According to harmonic transition-state theory on rev-vdW-DF2, silicon-assisted abstraction RhF6* + Si* → RhF5* + SiF* on Rh(111) precovered with 9.9 Si per nm² (1.01 nm² surface supercell) (remark: this method missed its lab check on clean surfaces' barriers; an adsorbed state may be short-lived; it may split as it lands; the surface itself rearranges; only an estimate, as no saddle converged; may be too fast, as any rise to the separated fragments isn't counted) has a log10 of the forward rate constant in s⁻¹ at 200 °C, per site at unit coverages of 5.5, a log10 of the forward rate constant in s⁻¹ at 300 °C, per site at unit coverages of 6.7 and a log10 of the forward rate constant in s⁻¹ at 400 °C, per site at unit coverages of 7.6.
According to harmonic transition-state theory on rev-vdW-DF2, the reaction Ru(C2H5)Cp(CO)2* → Ru(C2H5)(CO)2* + (Cp)* on Ru(0001) precovered with 10.1 H per nm² (1.59 nm² surface supercell) (remark: this method missed its lab check on clean surfaces' barriers; the barrier may be too high, as the path starts above the reactants' lowest state; the search may have missed a lower arrangement of the layer; DFT didn't follow the whole path; may be too fast, as any rise to the separated fragments isn't counted) has a base-10 logarithm of the forward reaction rate constant in s⁻¹ at 200 °C of -1.3, a base-10 logarithm of the forward reaction rate constant in s⁻¹ at 300 °C of 1.1, a base-10 logarithm of the forward reaction rate constant in s⁻¹ at 400 °C of 2.8 and a log10 of the reactive sticking probability at 300 °C, assuming no blocking by the layer of 0.0.
According to harmonic transition-state theory on RPBE//rev-vdW-DF2, the reaction chd* → cyclo[CH2CHCHCHCHCH]* + H* on Ir(111) precovered with 1.9 (Cp) per nm² (1.61 nm² cell, chd: 1,3-cyclohexadiene) (remark: the layer has a lower arrangement that the search missed; may be too fast, as any rise to the separated fragments isn't counted) has a base-10 logarithm of the forward reaction rate constant in s⁻¹ at 200 °C of 5.7, a base-10 logarithm of the forward reaction rate constant in s⁻¹ at 300 °C of 7.0 and a base-10 logarithm of the forward reaction rate constant in s⁻¹ at 400 °C of 7.9.
According to harmonic transition-state theory on r2SCAN+rVV10//rev-vdW-DF2, CH3OH* dissociation to CH2OH* + H* on F/Mo(321) with 10.8 F atoms/nm² (1.11 nm² surface supercell) (remark: the same calculation in rev-vdW-DF2 missed its lab check on clean surfaces' barriers) has a base-10 logarithm of the forward reaction rate constant in s⁻¹ at 200 °C of 3.4, a base-10 logarithm of the forward reaction rate constant in s⁻¹ at 300 °C of 5.1, a base-10 logarithm of the forward reaction rate constant in s⁻¹ at 400 °C of 6.3, a log10 kb (s⁻¹ per site, unit coverages) at 300 °C of 9.3 and a log10 of the reactive sticking probability at 300 °C, assuming no blocking by the layer of -6.4.